Computed values

crystal  symmetry  system  theory  result  measured
K1 O2 Sb1  C2/c, No. 15  -  r2SCAN+rVV10  mass density 4.43 g/cm3; decomposition energy ΔE_d (compound minus competing phases) -34 meV atom⁻¹; crystal binding energy relative to isolated atoms 4.05 eV per atom  -
Bi2 K3 O12 P3  C2/c, No. 15  -  r2SCAN  mass density 4.79 g/cm3; decomposition energy ΔE_d (compound minus competing phases) -9 meV atom⁻¹; crystal binding energy relative to isolated atoms 4.83 eV per atom  -
layered perovskite Sr2RuO4  I4/mmm, No. 139  -  r2SCAN  mass density 5.88 g/cm3; decomposition energy ΔE_d (compound minus competing phases) -11 meV atom⁻¹; crystal binding energy relative to isolated atoms 5.39 eV per atom; density of states at the Fermi energy 0.22 per eV per atom  density 5.911 g/cm³ (K2NiF4 type)
indium tantalum sulfide (InTa3S6)  P-62m, No. 189  -  r2SCAN+rVV10  mass density 6.47 g/cm3; crystal binding energy relative to isolated atoms 5.75 eV per atom; density of states at the Fermi energy 0.433 per eV per atom  -
tantalum antimonide (Ta4Sb)  P4/nmm, No. 129  -  r2SCAN  mass density 14.01 g/cm3; decomposition energy ΔE_d (compound minus competing phases) 89 meV atom⁻¹; crystal binding energy relative to isolated atoms 6.93 eV per atom; density of states at the Fermi energy 0.67 per eV per atom  -
Ge1 In14 Mg9 S32  R3m, No. 160  -  r2SCAN  mass density 3.90 g/cm3; decomposition energy ΔE_d (compound minus competing phases) 30 meV atom⁻¹; crystal binding energy relative to isolated atoms 3.66 eV per atom  -
intermetallic LiPtZn2  Fm-3m, No. 225  -  r2SCAN+rVV10  mass density 10.18 g/cm3; decomposition energy ΔE_d (compound minus competing phases) -49 meV atom⁻¹; crystal binding energy relative to isolated atoms 3.35 eV per atom; density of states at the Fermi energy 0.28 per eV per atom  -
Cs1 Rb1 Si1 Te3  P21/c, No. 14  -  r2SCAN+rVV10  mass density 4.11 g/cm3; decomposition energy ΔE_d (compound minus competing phases) 29 meV atom⁻¹; crystal binding energy relative to isolated atoms 3.12 eV per atom  -
Bi15Te22  Cm  no spin  r2SCAN+rVV10  mass density 6.38 g/cm3; crystal binding energy relative to isolated atoms 2.72 eV per atom; density of states at the Fermi energy 0.17 per eV per atom  -
ordered Sn0.25Ge0.75O2  Cmmm, No. 65  -  r2SCAN  mass density 6.44 g/cm3; decomposition energy ΔE_d (compound minus competing phases) 38 meV atom⁻¹; crystal binding energy relative to isolated atoms 4.93 eV per atom  -
Tl4Y7UCl28  P1  -  r2SCAN+rVV10  mass density 4.11 g/cm3; decomposition energy ΔE_d (compound minus competing phases) 8 meV atom⁻¹; crystal binding energy relative to isolated atoms 4.45 eV per atom  -
Ge2 Ra3 Se1 Si2  Ima2, No. 46  -  r2SCAN+rVV10  mass density 6.03 g/cm3; decomposition energy ΔE_d (compound minus competing phases) -12 meV atom⁻¹; crystal binding energy relative to isolated atoms 4.12 eV per atom  -
GdLuO3  Pnma  -  r2SCAN  mass density 9.13 g/cm3; decomposition energy ΔE_d (compound minus competing phases) 49 meV atom⁻¹; crystal binding energy relative to isolated atoms 7.09 eV per atom  -
Ag1 Cu1 Ge1 S3  Cc, No. 9  -  r2SCAN+rVV10  mass density 4.75 g/cm3; crystal binding energy relative to isolated atoms 3.77 eV per atom  -
Bi1 Mn1 S3 Sb1 Se1  Cmc21, No. 36  -  r2SCAN+rVV10  mass density 5.52 g/cm3; decomposition energy ΔE_d (compound minus competing phases) 16 meV atom⁻¹; crystal binding energy relative to isolated atoms 3.53 eV per atom  -
ErPdGa2  Cmcm  -  r2SCAN  mass density 9.58 g/cm3; decomposition energy ΔE_d (compound minus competing phases) -35 meV atom⁻¹; density of states at the Fermi energy 0.36 per eV per atom  -
scandium nickel silicide (Sc6Ni15Si7)  R-3m, No. 166  -  r2SCAN  mass density 6.07 g/cm3; decomposition energy ΔE_d (compound minus competing phases) 111 meV atom⁻¹; crystal binding energy relative to isolated atoms 5.19 eV per atom; density of states at the Fermi energy 0.57 per eV per atom  -
BCT-ZnO  -  -  r2SCAN  mass density 5.47 g/cm3; decomposition energy ΔE_d (compound minus competing phases) 33 meV atom⁻¹; crystal binding energy relative to isolated atoms 3.76 eV per atom  ZnO (P63mc): cohesive energy 728.18 kJ/mol (enthalpy of atomisation at 298.15 K); ZnO (phase not stated): density 5606 kg/m³ (hexagonal)
As1 Ge3 Te4  Imm2, No. 44  -  r2SCAN+rVV10  mass density 6.40 g/cm3; decomposition energy ΔE_d (compound minus competing phases) 84 meV atom⁻¹; crystal binding energy relative to isolated atoms 3.13 eV per atom; density of states at the Fermi energy 0.32 per eV per atom  -
calcium magnesium vanadium oxide (Ca5Mg4V6O24)  I4122, No. 98  -  r2SCAN+U+rVV10  mass density 3.47 g/cm3; decomposition energy ΔE_d (compound minus competing phases) -36 meV atom⁻¹  -
ordered BaSrMg0.5Cd0.5MoO6  R-3, No. 148  -  r2SCAN+rVV10  mass density 6.06 g/cm3; crystal binding energy relative to isolated atoms 5.63 eV per atom  -
intermetallic LiCa2Rh2  Immm, No. 71  -  r2SCAN  mass density 4.73 g/cm3; decomposition energy ΔE_d (compound minus competing phases) -3 meV atom⁻¹; crystal binding energy relative to isolated atoms 3.65 eV per atom; density of states at the Fermi energy 0.35 per eV per atom  -
calcium osmium germanide (CaOs2Ge2)  I4/mmm, No. 139  -  PBEsol  mass density 10.57 g/cm3; decomposition energy ΔE_d (compound minus competing phases) 94 meV atom⁻¹; density of states at the Fermi energy 0.60 per eV per atom  -
Cl1 Cr1 O4 Sc1  P-1, No. 2  -  r2SCAN  mass density 3.26 g/cm3; crystal binding energy relative to isolated atoms 5.27 eV per atom  -
Li2Ti3Si3C  P63/mcm  -  r2SCAN  mass density 3.55 g/cm3; decomposition energy ΔE_d (compound minus competing phases) 106 meV atom⁻¹; crystal binding energy relative to isolated atoms 4.87 eV per atom; density of states at the Fermi energy 0.28 per eV per atom  -
intermetallic Cs2Rb  P42/mnm, No. 136  -  r2SCAN  mass density 1.70 g/cm3; decomposition energy ΔE_d (compound minus competing phases) 17 meV atom⁻¹; crystal binding energy relative to isolated atoms 0.70 eV per atom; density of states at the Fermi energy 1.05 per eV per atom  -
intermetallic Rh2TiSn  I4/mmm, No. 139  -  PBEsol  mass density 10.13 g/cm3; decomposition energy ΔE_d (compound minus competing phases) -48 meV atom⁻¹; density of states at the Fermi energy 0.49 per eV per atom  -
Ag1 Sb1 Sn1 Te3  P3m1, No. 156  -  r2SCAN  mass density 6.79 g/cm3; decomposition energy ΔE_d (compound minus competing phases) 24 meV atom⁻¹; crystal binding energy relative to isolated atoms 2.73 eV per atom; density of states at the Fermi energy 0.02 per eV per atom  -
Al4 Cs2 I1 Sb3 Te2  P-4m2, No. 115  -  r2SCAN+rVV10  mass density 4.53 g/cm3; decomposition energy ΔE_d (compound minus competing phases) 24 meV atom⁻¹; crystal binding energy relative to isolated atoms 3.34 eV per atom  -
Bi13Te12Se4Cl8  R-3m  -  rev-vdW-DF2  mass density 6.69 g/cm3; decomposition energy ΔE_d (compound minus competing phases) 23 meV atom⁻¹; density of states at the Fermi energy 0.19 per eV per atom  -
Co1 Cu1 Hf3 In1 Ir1 Sb2  P3m1, No. 156  -  r2SCAN  mass density 11.38 g/cm3; decomposition energy ΔE_d (compound minus competing phases) 43 meV atom⁻¹; crystal binding energy relative to isolated atoms 5.32 eV per atom  -
titanium osmium germanide (Ti3Os5Ge2)  P4/mbm, No. 127  no spin  r2SCAN  mass density 13.55 g/cm3; crystal binding energy relative to isolated atoms 6.41 eV per atom; density of states at the Fermi energy 0.222 per eV per atom  -